Calculated properties

When the reaction [C5HF6O2]* + Mo(CO)6 → [C5HF6O2]Mo(CO)5* + CO at a full inhibitor layer of hexafluoroacetylacetone (enol) (bound by Hhfac + NH2* → C5HO2F6* + NH3; 1.7 per nm²) on NH₂/NH-terminated amorphous Si₃N₄ (4.3 NH₂/nm², 4.3 NH/nm²) (1.16 nm² cell) is calculated with r2SCAN+rVV10 (remark: one patch of a glass that a learned potential made; the slab has a lower form), the length of the reacting Mo–O bond in the transition-state structure is 2.72 angstrom and the length of the reacting Mo–C bond in the transition-state structure is 2.84 angstrom.
When the reaction [C5H7O2]* + Mo(C6H6)2 → [C5H7O2]Mo(C6H6)* + C6H6 at a full inhibitor layer of acetylacetone (enol) (bound by Hacac + OH* → C5H7O2* + H2O; 3.6 per nm²), less one molecule per cell, on amorphous Al₂O₃ with 7.2×10¹⁴ OH/cm² (1.11 nm² cell) is calculated with r2SCAN+rVV10 (remark: an unconfirmed saddle; one patch of a glass that a learned potential made; the slab has a lower form), the length of the reacting Mo–O bond in the transition-state structure is 2.10 angstrom, the shortest reacting Mo–C bond distance in the transition-state structure, of 6 is 2.27 angstrom and the TS Mo–C distance (reacting, longest of 6) is 2.86 angstrom.